Within LAK, a sheet of GeSb2Te4 (remark: doubtful) is found to have an electron affinity χ of 4.14 eV.